First-principles data

[r²SCAN] orthorhombic MnCr2Mo3B4 (Amm2): mean Bader charge (Mo) = 0.68 e, mean Bader charge (Cr) = 0.57 e, mean Bader charge (Mn) = 0.72 e, mean Bader charge (B) = -0.98 e
[r²SCAN] orthorhombic Ca5Sr (Pmmn): mean Bader charge (Sr) = 0.83 e, mean Bader charge (Ca) = -0.15 e